Simulation summary

| Compound | Space group | Method | Remark | Magnetic moment [μB per atom] |
|---|---|---|---|---|
| MnS | P63/mmc | r2SCAN+rVV10 | - | 0.00 |
| EuOBr | P4/nmm | r²SCAN | the magnetic order is undecided | 2.00 |
| CoFeMn | Pnma | r²SCAN | - | 2.67 |
| AuSrTeF | P4/nmm | r²SCAN | - | 0.00 |